First-principles data

Ca2Pt3PdAl4 (P-4m2, no. 115), V_{Pt}⁰ center (4-fold site), 40-atom simulation cell
functional: vdW-DF-cx
mean density of states in a window of roughly ±0.4 eV centred on EF: 0.470 states/eV per atom

ordered Ge0.875Si0.125 (Pm, no. 6), V_{Ge}⁰ center (site 1 of 14), 32-atom simulation cell
functional: DFT (PBEsol)
remark: doubtful
total magnetization of the cell: 0.182 μ_B
maximum local spin moment: 0.024 μ_B

Ca5ZnIn4 (P4/mmm), (110) surface, 5.3 Å film
functional: DFT (PBEsol)
remark: doubtful: the cells may differ in a second way, such as a distortion that only some of them made, so their differences needn't come from the stated change
mean density of states in a window of roughly ±0.2 eV centred on EF: 0.687 states/eV per atom

Nb3S4 (P63/m, no. 176), Pt_{Nb} center, sublattice concentration 1/12
functional: TM
remark: doubtful: it includes the strain energy of another functional's geometry
energy of substitution: 3.1 eV

InGa3As4 (Pmm2), neutral Cu interstitial, 32-atom cell, from the pure elements
functional: r2SCAN meta-GGA
remark: doubtful: the cell, or its vacuum, may be too small for this result
formation energy: 2.2 eV

Fe5Ga (100) surface (Cmmm, no. 65), film 3.9 angstroms in thickness
functional: HSE12
calculated band gap: 0.0 eV

TiNb2Ru3 (P4/mmm), (110) surface, 4.3 Å film
functional: r2SCAN+SOC
remark: doubtful: it includes the strain energy of another functional's geometry
specific surface energy: 2.3 J/m2

C54 TiSi2 (Fddd), K substituting for Ti, 12.5% K
functional: r2SCAN meta-GGA
mean density of states in a window of roughly ±0.4 eV centred on EF: 0.395 states/eV per atom

Ba2TiRuO6 (P4/mmm, no. 123), V_{O}⁰ center (next to 2 Ru), 40-atom simulation cell
functional: r2SCAN meta-GGA
mean density of states in a window of roughly ±0.4 eV centred on EF: 0.241 states/eV per atom
spin polarization P close to the Fermi level: -4.02 %
total magnetization of the cell: 5.62 μ_B
maximum local spin moment: 1.308 μ_B

MnGa2O4 (010) surface (C2/m, no. 12), film 7.5 angstroms in thickness
functional: r2SCAN meta-GGA
remark: not the ground state
maximum local spin moment: 4.361 μ_B

Sc4NiCu3 (110) surface (P4/mmm, no. 123), film 4.5 angstroms in thickness
functional: HISS
remark: doubtful: it includes the strain energy of another functional's geometry
specific surface energy: 1.3 J/m2

LaVO4 (I41/a), (001) surface, 11.9 Å film
functional: HSE06 hybrid DFT
ionization potential (IP): 7.8 eV